HSE06 gives Ga on In's site in bixbyite In2O3 (Ia-3) (charge +1, spin 1/2, on the In site with 6 O at a mean 2.18 Å, about C1 symmetry, nucleus: In with 6 O at 2.12 to 2.32 Å, 4.85 Å from the atom with the most spin) a CQ(¹¹⁵In) of -101 MHz, an asymmetry of the EFG tensor of 0.79, a net unpaired spin inside the atomic Voronoi polyhedron of -0.001 electrons, an integrated s spin density inside the atomic PAW sphere of -0.002 electrons, a local p-channel spin population (PAW-sphere projection) of -0.001 electrons and a d-orbital spin population in the atom's PAW sphere of 0.002 electrons.

HSE06 gives Zn_Ga in indium gallium zinc oxide (InGaZnO4) (P2/m) (Ga and Zn ordered in rows, charge 0, spin 1/2, about Cs symmetry, nucleus: In with 6 O at 2.15 to 2.25 Å, 3.15 Å from the atom with the most spin) a CQ(¹¹⁵In) of 193 MHz, an asymmetry of the EFG tensor of 0.50, a net unpaired spin inside the atomic Voronoi polyhedron of -0.002 electrons, an integrated s spin density inside the atomic PAW sphere of -0.001 electrons and a local p-channel spin population (PAW-sphere projection) of -0.001 electrons.